perovskite BaTiO3 with 2 Na substituting for Ba and 1 O vacancy per 8 formula units, lowest-energy config. found, stress = 0, SG Pm, pseudocubic a ≤ b ≤ c, single domain, 0 K, const. strain by LDA (remark: the same calculation in r2SCAN+rVV10 missed its lab check; a very soft mode makes the permittivity uncertain along one axis; the cell is polar, so this may be a frozen ferroelectric's response) -> smallest principal value of the zero-frequency dielectric tensor 36.6, median eigenvalue of the static permittivity tensor ε_s 87.6, static dielectric constant κ along the highest-permittivity principal axis 369
rutile (101) TiO2/HfO2 SL, 1 and 3 cation planes in turn, stress-free, space group Pc, the ideal rutile cell's axes, single domain at 0 K and fixed strain by GGA-PBEsol (remark: the same calculation in r2SCAN+rVV10 missed its lab check; the cell is polar, so this may be a frozen ferroelectric's response; undoped rutile TiO2 comes out much too soft) -> smallest principal value of the zero-frequency dielectric tensor 28.3, median eigenvalue of the static permittivity tensor ε_s 34.4, static dielectric constant κ along the highest-permittivity principal axis 36.6
Sn-doped SrHfO3 perovskite (2 Sn replacing Hf per 8 f.u.), one stress-free quasi-random supercell, space group: P21/m, pseudocubic axes: a ≤ b ≤ c, single domain, temperature: 0 K, strain: fixed by LDA (remark: the same calculation in r2SCAN+rVV10 missed its lab check) -> smallest principal value of the zero-frequency dielectric tensor 21.5, median eigenvalue of the static permittivity tensor ε_s 24.3, static dielectric constant κ along the highest-permittivity principal axis 25.5
(Ga, P) co-doped rutile TiO2 with 1 Ga and 1 P on Ti sites in 16 formula units, lowest-energy ordering found, stress-free lattice, symmetry P1, ideal rutile axes chosen so that a ≤ b, single domain, mechanically clamped response at 0 K by LDA (remark: the same calculation in r2SCAN+rVV10 missed its lab check; the rutile cell can't hold a distortion that may lower it; the cell is polar, so this may be a frozen ferroelectric's response; undoped rutile TiO2 comes out much too soft) -> smallest principal value of the zero-frequency dielectric tensor 101, median eigenvalue of the static permittivity tensor ε_s 107, static dielectric constant κ along the highest-permittivity principal axis 161
perovskite CaTiO3 supercell of 8 formula units with 1 Ca replaced by La and another 1 by Na, lowest-energy config. found, stress = 0, SG Pm, pseudocubic a ≤ b ≤ c, single domain, 0 K, const. strain by GGA-PBEsol (remark: the same calculation in r2SCAN+rVV10 missed its lab check; the perovskite cell's tilts and polarity may come from its cation order; the cell is polar, so this may be a frozen ferroelectric's response; r2SCAN+rVV10 overestimates undoped CaTiO3's permittivity) -> smallest principal value of the zero-frequency dielectric tensor 76.0, median eigenvalue of the static permittivity tensor ε_s 172, static dielectric constant κ along the highest-permittivity principal axis 355
perovskite-phase KTaO3, (111) film at 0% biaxial strain, space group Pm-3m, pseudocubic axes a ≤ b ≤ c, single domain at 0 K and fixed strain by GGA-PBEsol (remark: the same calculation in r2SCAN+rVV10 missed its lab check; the soft mode is very sensitive to the pseudopotentials) -> smallest principal value of the zero-frequency dielectric tensor 311, median eigenvalue of the static permittivity tensor ε_s 322, static dielectric constant κ along the highest-permittivity principal axis 322
Pb-doped BaTiO3 perovskite (2 Pb replacing Ba per 8 f.u.), one SQS cell, no residual stress, Cm, pseudocubic axes a ≤ b ≤ c, single domain, 0 K, strain held fixed by r2SCAN+rVV10 with PBEsol's Born charges and ε∞ (remark: this method missed its lab check; the cell is polar, so this may be a frozen ferroelectric's response) -> smallest principal value of the zero-frequency dielectric tensor 30.5, median eigenvalue of the static permittivity tensor ε_s 143, static dielectric constant κ along the highest-permittivity principal axis 185
NaCl-type BaO with 1 Mg substituted for Ba per 16 formula units, monodomain R3m crystal, stress-free lattice, a ≤ b ≤ c in the pseudocubic frame, fixed-strain values at 0 K by GGA-PBEsol (remark: the same calculation in r2SCAN+rVV10 missed its lab check; the cell is polar, so this may be a frozen ferroelectric's response) -> smallest principal value of the zero-frequency dielectric tensor 49.9, median eigenvalue of the static permittivity tensor ε_s 51.5, static dielectric constant κ along the highest-permittivity principal axis 51.5